Compound  Symmetry  Functional  Result
ZnHPO4·H2O  P-1  r2SCAN+rVV10  density 3.17 g/cm³; energy above the convex hull of competing phases 25 meV/atom; E<sub>coh</sub> 4.34 eV atom⁻¹
Sc3CoGe3  C2/m  r²SCAN  density 5.56 g/cm³; energy above the convex hull of competing phases 4 meV/atom; E<sub>coh</sub> 4.87 eV atom⁻¹; density of states at the Fermi energy 0.43 per eV per atom
Tb<sub>5</sub>As<sub>4</sub>S  I4/m  r²SCAN  density 7.75 g/cm³; energy above the convex hull of competing phases -1 meV/atom; density of states at the Fermi energy 0.18 per eV per atom
AgCdVO4  Pnma  r2SCAN+rVV10  density 6.03 g/cm³; energy above the convex hull of competing phases -25 meV/atom; E<sub>coh</sub> 4.76 eV atom⁻¹